Simulation summary

## α-Al2O3 (No. 167), nearest-neighbor La_{Al}–O_{i} pair, charge +1, spin 1/2, about C1 symmetry, nucleus: O with 3 Al at 1.81 to 1.93 Å and 1 La at 2.16 Å, 2.4 Å from the atom with the most spin
HSE06 hybrid DFT results
¹⁷O HFC principal value Aii (lowest in magnitude): -0.40 MHz
principal component of A(¹⁷O) with the second-largest magnitude: -0.52 MHz
¹⁷O A-tensor eigenvalue of largest magnitude: -12.1 MHz
core-polarization contribution to the ¹⁷O isotropic hyperfine coupling constant: 2.81 MHz

## m-HfO2, nearest-neighbor Mg_{Hf}–Sc_{Hf} pair, charge 0, spin 1/2, about C1 symmetry, nucleus: O with 3 Hf at 2.05 to 2.12 Å, 3.26 Å from the atom with the most spin
HSE06 hybrid DFT results
¹⁷O HFC principal value Aii (lowest in magnitude): -0.93 MHz
principal component of A(¹⁷O) with the second-largest magnitude: -1.07 MHz
¹⁷O A-tensor eigenvalue of largest magnitude: -28.4 MHz
core-polarization contribution to the ¹⁷O isotropic hyperfine coupling constant: 7.60 MHz

## monoclinic ZrO2 (P21/c), Ta on Zr's site next to a vacancy of O, charge 0, spin 1/2, on the O site with 4 Zr at a mean 2.21 Å, about C1 symmetry, nucleus: O with 1 Ta at 2.04 Å and 2 Zr at 2.07 to 2.15 Å, 2.04 Å from the atom with the most spin
HSE06 hybrid DFT results
¹⁷O HFC principal value Aii (lowest in magnitude): 4.99 MHz
principal component of A(¹⁷O) with the second-largest magnitude: 6.06 MHz
¹⁷O A-tensor eigenvalue of largest magnitude: -8.43 MHz
core-polarization contribution to the ¹⁷O isotropic hyperfine coupling constant: 2.38 MHz